DFT results

HfZr3N2 (Amm2, #38) by HSE → electronic density of states near the Fermi level (within about 0.2 eV) 0.355 states/eV per atom
Mo4Zr3HfN4 (I4mm, #107) by MACE-MPA-0 (machine-learned potential) → lowest zone-centre optic mode frequency (negative when imaginary) 112.9 cm^-1